Calculations on an O atom (neighbours Ga at 1.82 Å (which has 4 O), Zn at 1.94 Å (4 O), In at 2.04 Å (4 O)) in low-density amorphous structure of InGaZnO4 at 4.75 grams per cubic centimetre (defect-free quenched configuration #2, spectral broadening 1 eV, measured ZnO peak used as the energy calibration standard) with r2SCAN with half a core hole (remark: not checked against measurements; a learned potential made the glass) yield an O K-edge absorption cross section at the 1st of 2 peaks of 1.34 Mb and an O K-edge absorption cross section at the 2nd of 2 peaks of 0.65 Mb. With r2SCAN with a full core hole, we obtain for an O atom (neighbours In at 2.07 Å (which has 5 O), In at 2.14 Å (5 O), In at 2.18 Å (5 O), In at 2.33 Å (6 O)) in a-In2O3 (defect-free quenched configuration #4, spectral broadening 1 eV, measured ZnO peak used as the energy calibration standard) (remark: not checked against measurements; a learned potential made the glass) an O K-edge absorption cross section at the 1st of 2 peaks of 1.03 Mb and an O K-edge absorption cross section at the 2nd of 2 peaks of 0.94 Mb. Calculations on an O atom (neighbours In at 2.07 Å (which has 5 O), In at 2.18 Å (6 O), In at 2.25 Å (6 O)) in amorphous oxide with a metal composition of In:Ga:Zn = 3:1:1 (defect-free quenched configuration #4, spectral broadening 1 eV, measured ZnO peak used as the energy calibration standard) with r2SCAN with a full core hole (remark: not checked against measurements; a learned potential made the glass) yield an O K-edge absorption cross section at the 1st of 2 peaks of 0.83 Mb and an O K-edge absorption cross section at the 2nd of 2 peaks of 1.03 Mb.